| Compound | System | Functional | Remark | Isotropic ¹¹⁵In hyperfine coupling [MHz] | Principal ¹¹⁵In hyperfine value (smallest in size) [MHz] | Principal ¹¹⁵In hyperfine value (middle in size) [MHz] | Principal ¹¹⁵In hyperfine value (largest in size) [MHz] |
|---|---|---|---|---|---|---|---|
| low-density non-crystalline InGaZnO$_{4}$ (mass density 5.24 g/cm³) | In atom (neighbours O at 2.07, 2.10, 2.14 and 2.14 Å; nearest metal In at 3.15 Å; 4.55 Å from the defect) at an O vacancy (charge +1; the missing O was bonded to 2 Ga and 1 Zn; nearest metals Zn at 1.8 Å, Ga at 1.8 Å, Ga at 2.8 Å, Ga at 3.7 Å and In at 3.9 Å) | r2SCAN | not checked against measurements; a learned potential made the glass; this method's Ga and In couplings were 30 to 70% too small in two measured radicals; the isotropic part lacks core polarization; this form is never the stable one in HSE06 | 152 | 150 | 150 | 156 |